Calculated properties

1. the reaction Al(CH3)3* + MoOCl3* → Al(CH3)3Cl* + MoOCl2* on Mo(110): harmonic transition-state theory on r2SCAN+rVV10//rev-vdW-DF2 (remark: the same calculation in rev-vdW-DF2 missed its lab check on barriers; a pose with a barely broken bond is lower; only an estimate, as no saddle converged) log10 of the backward rate constant in site⁻¹ s⁻¹ at 300 °C and unit coverages 10.4
2. SiFI2* → SiFI* + I* on the Si-terminated (10-11) surface of hexagonal MoSi2: harmonic transition-state theory on rev-vdW-DF2 (remark: this method missed its lab check on barriers; the surface itself rearranges) log10 of the backward rate constant in site⁻¹ s⁻¹ at 300 °C and unit coverages 4.3
3. reaction Al(acac)* → Al* + acac* on Al-terminated θ-CuAl2(001) precovered with 10.9 O per nm², 1.46 nm² cell, acac: acetylacetonate: harmonic transition-state theory on r2SCAN+rVV10//rev-vdW-DF2 (remark: the same calculation in rev-vdW-DF2 missed its lab check on clean surfaces' barriers; the surface itself rearranges; the layer has a lower arrangement that the search missed; the saddle has no imaginary mode on a rigid slab; counts from the reactant's rearranged layer; the top may be too high, as its layer is in a higher form than the reactant's; may include a further rebuilding of the surface; the barrier may be too low, as DFT didn't follow the whole path) log10 of the backward rate constant in site⁻¹ s⁻¹ at 300 °C and unit coverages -8.1
4. the reaction SiHOC(CH3)(CHC(CH3)(O))* → SiOC(CH3)(CHC(CH3)(O))* + H* on Rh(211): harmonic transition-state theory on rev-vdW-DF2 (remark: this method missed its lab check on barriers) log10 of the backward rate constant in site⁻¹ s⁻¹ at 300 °C and unit coverages 4.4
5. dissociation of adsorbed SiHSiH into 2 adsorbed SiH on Ru(10-11): harmonic transition-state theory on r2SCAN+rVV10//rev-vdW-DF2 (remark: the same calculation in rev-vdW-DF2 missed its lab check on barriers) log10 of the backward rate constant in site⁻¹ s⁻¹ at 300 °C and unit coverages 5.4
6. the reaction SiH4* → SiH3* + H* on Si-terminated C54-TiSi2(111) precovered with 17.6 Ti per nm², 1.36 nm² cell: harmonic transition-state theory on optB88-vdW//rev-vdW-DF2 (remark: the same calculation in rev-vdW-DF2 missed its lab check on clean surfaces' barriers; the program warned about an electronic state; an adsorbed state may be short-lived; the saddle is mainly another motion than the bond's breaking) log10 of the backward rate constant in site⁻¹ s⁻¹ at 300 °C and unit coverages -8.0
7. surface step H2* + I* → HI* + H* over Si-terminated TaSi2(10-12): harmonic transition-state theory on rev-vdW-DF2 (remark: this method missed its lab check on barriers) log10 of the backward rate constant in site⁻¹ s⁻¹ at 300 °C and unit coverages 9.7
8. cyclo[CH(SiI2)CHCHCHCH]* → Cp(ads) + SiI2* on the Si-terminated (10-12) surface of NbSi2: harmonic transition-state theory on RPBE//rev-vdW-DF2 (remark: the surface itself rearranges; further bonds break past the saddle) log10 of the backward rate constant in site⁻¹ s⁻¹ at 300 °C and unit coverages 4.3